Simulation summary

TiSiO$_{4}$ (titanium orthosilicate) (P6$_{3}$mc) by DFT-LDA (remark: doubtful: it includes the strain energy of another functional's geometry) -> energy relative to the composition-weighted average of SiO$_{2}$ and TiO$_{2}$ in their P63/mmc forms 0.695 meV per atom
Zr6Ru2LiZn3 (I4mm) by PET-OMAD-S (machine-learned potential) -> Voigt–Reuss–Hill shear modulus 41.79 GPa, Hill-averaged Young's modulus 111.9 GPa, highest Γ-point phonon frequency of the simulation cell 396.8 cm⁻¹, energy relative to the composition-weighted average of Zr$_{3}$RuZn$_{2}$ and Zr$_{3}$RuLi$_{2}$ in their P4/mmm forms -18.69 meV per atom, Poisson's ratio from the Hill-averaged bulk and shear moduli 0.339, speed of sound (longitudinal, polycrystalline) 4.776 km/s
Zr3NbN3 (Cmcm), (110) surface, 12.6 Å film by r2SCAN+SOC -> surface energy γ 2.99 J/m²
calcium hafnium sulfide (Ca$_{6}$HfS$_{8}$) (Fm$\bar{3}$m) by r2SCAN0 -> calculated largest gap near E$_{F}$ 4.243 eV, calculated occupied-unoccupied gap 4.243 eV
intermetallic CuSnBi (F$\bar{4}$3m), neutral Bi$_{\mathrm{Sn}}$ center, 24-atom cell, μ$_{i}$ = μ$_{i}$(pure element) by r²SCAN -> formation energy 0.19 eV
intermetallic VWPd (P4/nmm) by rev-vdW-DF2 -> mean density of states in a window of roughly ±0.4 eV centred on E$_{F}$ 0.757 states/eV per atom
iridium platinum germanide (Ir$_{3}$PtGe$_{4}$) (Pm), neutral Vac$_{\mathrm{Pt}}$ center, supercell of 32 atoms by r2SCAN+D3(BJ) -> mean density of states in a window of roughly ±0.4 eV centred on E$_{F}$ 0.344 states/eV per atom
1T-platinum disulfide, Fe$_{\mathrm{Pt}}$ center, substituted fraction x = 1/9 by DFT-LDA (remark: doubtful: the moment doesn't fit the electron count, so bands are partly filled on this k-mesh) -> net spin magnetic moment per cell 1.475 Bohr magnetons, largest local spin magnetic moment μ$_{spin}$ 1.177 Bohr magnetons
niobium vanadium molybdenum boride (NbVMo$_{2}$B$_{4}$) (Amm2), (010) surface plane, 6.3 Å thin film by r²SCAN -> average distance from each atom to its closest neighbor 2.006 Å, height difference between the highest and lowest nuclei in the film 4.746 Å, minimum atomic pair distance r$_{min}$ 1.722 Å
Sc3Se (Pnma) by rMS-RPBEl -> mean density of states in a window of roughly ±0.4 eV centred on E$_{F}$ 0.940 states/eV per atom
intermetallic AuCu$_{7}$Sn$_{8}$ (P2/m), Bi$_{\mathrm{Sn}}$ center (site 3 of 3), substituted fraction x = 1/16 by GGA-PBEsol -> mean density of states in a window of roughly ±0.4 eV centred on E$_{F}$ 0.337 states/eV per atom
niobium palladium arsenide (Nb$_{5}$Pd$_{4}$As$_{4}$) (I4/m), (110) surface plane, 7.4 Å thin film by r²SCAN -> WF 4.12 eV